Simulation summary

Y₂ZnMnO₆ (space group C2/m, monoclinic), AFM, alternating (001) planes
functional: HSE06
net magnetization: 0.00 Bohr magnetons per atom

MgPb₂ZnTe₄ (space group P3m1, trigonal)
functional: PET-OMAD-S (machine-learned potential)
remark: without LO-TO splitting
top zone-centre optical mode: 253 cm-1

YCuGeS3 (space group P21/m)
functional: PET-MAD-S 1.6 (machine-learned potential)
softest optical mode frequency at q = 0 (negative if unstable): 63.13 cm-1

Ti2PtNi (space group P21/m)
functional: PET-OMat-S (machine-learned potential)
volume per atom: 14.6 Å^3/atom

hcp Ta (space group P63/mmc)
functional: LDA
DOS within ~0.2 eV of EF: 1.198 states/eV per atom
average vF: 5.414 10⁵ m/s

HfFe₄Zr (space group F-43m, cubic), uniaxially strained by +1% along [001]
functional: LDA
remark: doubtful
volume per atom: 13.0 Å^3/atom

MgPb₃S₄ (space group C2/m, monoclinic), +2% biaxial strain parallel to (001)
functional: HSE06
volume per atom: 25.1 Å^3/atom

Bi2GaSbTe6 (space group Pm), Pm order with 30% unlike pairs
functional: r2SCAN+rVV10
volume per atom: 32.7 Å^3/atom

Y₂PtZn (space group P4/mmm, tetragonal)
functional: r2SCAN
K0: 85 GPa

Fe₄PtMn₃ (space group C2/m, monoclinic)
functional: r2SCAN
net magnetization: 2.53 Bohr magnetons per atom

Zn₂Al₂S₂Se₃ (space group P-3m1, trigonal)
functional: PET-MAD-S 1.6+D3(BJ) (machine-learned potential)
stiffness matrix element C44: 12.90 GPa
Hill-averaged Poisson ratio: 0.284

GeGaSbSe (space group P3m1)
functional: HSE06+D3(BJ)
effective mass of electrons: 0.10 m0

RuPdSi (space group P4/nmm, tetragonal), lattice parameters set to CoPdSi values
functional: HSE06
calculated band gap: 0.00 eV

NbGe₂ (space group I4/mmm, tetragonal), -0.75% biaxial strain parallel to (001)
functional: r2SCAN
calculated band gap: 0.00 eV
lab value: unstrained NbGe2 (CrSi2 type, P6222): band gap 0 eV (metallic, no gap)

MnRhBi₃ (space group Cmmm, orthorhombic)
functional: optB86b-vdW
DOS within ~0.2 eV of EF: 0.567 states/eV per atom
spin polarization near EF: -4.79 %
max. atomic spin moment ms: 3.945 μ_B

TaMnCu₆ (space group P4/mmm, tetragonal)
functional: rVV10
formation energy: 0.19 eV atom⁻¹